GGA-PBEsol predicts that tetragonal NiTc in #123 (remark: doubtful: the cell and its end members may not have kept one structure) has a ΔE$_{mix}$ vs. Fm$\bar{3}$m Tc and Fm$\bar{3}$m Ni of -9.318 meV atom⁻¹.